Compound & Space group & Functional & Result \\
\hline
BaAu2GaAl & P4/nmm & r²SCAN & volume 22.8 Å³/atom \\
tetragonal Sc$_2$Ni$_2$Rh$_4$C & I4/mmm & r²SCAN & magnetic moment per atom 0.14 Bohr magnetons per atom \\